DFT results

Within revPBE, LiF ((111) in-plane biaxial strain of -0.5%) (remark: doubtful) is found to have a reciprocal of the direction-averaged inverse hole effective mass of 2.365 m0.
Within AM05, GeSi3 (P3m1) (+0.8% biaxial strain in the (0001) plane) is found to have a reciprocal of the direction-averaged inverse hole effective mass of 0.195 m0, an E_strained − E_unstrained of 1.732 meV per atom and an average of the two in-plane principal stresses (tension taken as positive) of 1.659 GPa.